At the r²SCAN level, CuZrY [#12] shows a field gradient Vzz (Cu) of -5.01 ×10²¹ V/m², a field gradient's asymmetry (Cu) of 0.64, a quadrupole coupling size (Cu) of 26.7 MHz and a highest NQR line (Cu) of 14.2 MHz. At the r²SCAN level, TiFeKSe3 [#11] shows a field gradient Vzz (Ti) of -2.35 ×10²¹ V/m², a field gradient's asymmetry (Ti) of 0.17, a quadrupole coupling size (Ti) of 14.0 MHz and a highest NQR line (Ti) of 3.00 MHz. At the r²SCAN level, GdFrO2 [#194] shows a field gradient Vzz (Fr) of -53.0 ×10²¹ V/m², a field gradient's asymmetry (Fr) of 0.00, a field gradient Vzz (Gd) of 22.7 ×10²¹ V/m², a field gradient's asymmetry (Gd) of 0.00, a quadrupole coupling size (Gd) of 697 MHz and a highest NQR line (Gd) of 349 MHz. At the r²SCAN level, FeCrGeSe4 [P4122] shows a field gradient Vzz (Fe) of 14.1 ×10²¹ V/m², a field gradient's asymmetry (Fe) of 0.28, a field gradient Vzz (Cr) of -0.50 ×10²¹ V/m², a field gradient's asymmetry (Cr) of 0.82, a quadrupole coupling size (Cr) of 1.81 MHz and a highest NQR line (Cr) of 0.999 MHz. According to r²SCAN, Cu3CaGe [#63] has a field gradient Vzz (Ca) of 0.75 ×10²¹ V/m², a field gradient's asymmetry (Ca) of 0.63, a quadrupole coupling size (Ca) of 0.735 MHz, a highest NQR line (Ca) of 0.151 MHz, a field gradient Vzz (Ge) of -4.96 ×10²¹ V/m² and a field gradient's asymmetry (Ge) of 0.28. At the r2SCAN+rVV10 level, Li2FrAs [#59] shows a field gradient Vzz (As) of 5.63 ×10²¹ V/m², a field gradient's asymmetry (As) of 0.48, a quadrupole coupling size (As) of 42.3 MHz and a highest NQR line (As) of 22.0 MHz. At the r2SCAN+U level, OsZnCu2O6 [#15] shows a field gradient Vzz (Cu) of -4.07 ×10²¹ V/m², a field gradient's asymmetry (Cu) of 0.13, a quadrupole coupling size (Cu) of 21.7 MHz, a highest NQR line (Cu) of 10.9 MHz, a field gradient Vzz (Zn) of -5.04 ×10²¹ V/m² and a field gradient's asymmetry (Zn) of 0.52. At the r²SCAN level, VMn2Rh [P4/mmm] shows a field gradient Vzz (V) of -0.04 ×10²¹ V/m², a field gradient's asymmetry (V) of 0.00, a quadrupole coupling size (V) of 0.053 MHz, a highest NQR line (V) of 0.011 MHz, a field gradient Vzz (Mn) of 2.14 ×10²¹ V/m² and a field gradient's asymmetry (Mn) of 0.81. According to r²SCAN, Ru3Hf2Sc [#123] has a field gradient Vzz (Sc) of -0.24 ×10²¹ V/m², a field gradient's asymmetry (Sc) of 0.00, a quadrupole coupling size (Sc) of 1.26 MHz, a highest NQR line (Sc) of 0.269 MHz, a field gradient Vzz (Hf) of 0.96 ×10²¹ V/m² and a field gradient's asymmetry (Hf) of 0.00. At the r²SCAN level, IrCa2B10 [#55] shows a field gradient Vzz (Ca) of 1.53 ×10²¹ V/m², a field gradient's asymmetry (Ca) of 0.02, a quadrupole coupling size (Ca) of 1.51 MHz and a highest NQR line (Ca) of 0.324 MHz. According to r2SCAN+rVV10, PaGa2KBr8 [#10] has a field gradient Vzz (K) of 1.21 ×10²¹ V/m², a field gradient's asymmetry (K) of 0.83, a quadrupole coupling size (K) of 1.76 MHz, a highest NQR line (K) of 0.977 MHz, a field gradient Vzz (Ga) of 5.98 ×10²¹ V/m² and a field gradient's asymmetry (Ga) of 0.63. At the r2SCAN+rVV10 level, BaCaAsF [P4/nmm] shows a field gradient Vzz (F) of -1.35 ×10²¹ V/m² and a field gradient's asymmetry (F) of 0.00. At the r2SCAN+rVV10 level, MnBiSe3 [#11] shows a field gradient Vzz (Bi) of 5.04 ×10²¹ V/m², a field gradient's asymmetry (Bi) of 0.73, a quadrupole coupling size (Bi) of 51.4 MHz, a highest NQR line (Bi) of 8.19 MHz, a field gradient Vzz (Mn) of 0.95 ×10²¹ V/m² and a field gradient's asymmetry (Mn) of 0.97. According to r2SCAN+rVV10, BaSnS2 [Pmn21] has a field gradient Vzz (Ba) of 9.29 ×10²¹ V/m², a field gradient's asymmetry (Ba) of 0.88, a quadrupole coupling size (Ba) of 53.0 MHz, a highest NQR line (Ba) of 29.8 MHz, a field gradient Vzz (Sn) of -7.09 ×10²¹ V/m² and a field gradient's asymmetry (Sn) of 0.76. At the r²SCAN level, CrAgSrSe3 [#11] shows a field gradient Vzz (Ag) of 2.95 ×10²¹ V/m², a field gradient's asymmetry (Ag) of 0.68, a field gradient Vzz (Sr) of 1.66 ×10²¹ V/m², a field gradient's asymmetry (Sr) of 0.26, a quadrupole coupling size (Sr) of 12.2 MHz and a highest NQR line (Sr) of 2.03 MHz. According to r²SCAN, Co4CrHf [#216] has a field gradient Vzz (Hf) of 0.00 ×10²¹ V/m², a field gradient Vzz (Cr) of 0.00 ×10²¹ V/m², a field gradient Vzz (Co) of -1.83 ×10²¹ V/m², a field gradient's asymmetry (Co) of 0.00, a quadrupole coupling size (Co) of 18.6 MHz and a highest NQR line (Co) of 3.98 MHz.